First-principles data

CrTeI (Pmma) by r2SCAN+rVV10 (remark: the magnetic order is undecided) -> largest site-resolved magnetic moment 3.21 Bohr magnetons, spontaneous magnetization 0.00 T, absolute DOS spin polarization at EF 0.0 %, energy by which FM order is favored over the best competing order -1 meV per magnetic atom
Bi2 Cd1 Mn1 O6 (No. 146) by r2SCAN+rVV10 -> largest site-resolved magnetic moment 2.51 Bohr magnetons, spontaneous magnetization 0.00 T, energy by which FM order is favored over the best competing order -6 meV per magnetic atom
Fe2 Ni1 Rh4 Sn1 (No. 139) by r2SCAN -> largest site-resolved magnetic moment 3.41 Bohr magnetons, spontaneous magnetization 1.04 T, absolute DOS spin polarization at EF 70 %, energy by which FM order is favored over the best competing order 27 meV per magnetic atom
La3 Mn1 N5 (No. 140) by r2SCAN -> largest site-resolved magnetic moment 0.83 Bohr magnetons, spontaneous magnetization 0.09 T, absolute DOS spin polarization at EF 100 %, energy by which FM order is favored over the best competing order 25 meV per magnetic atom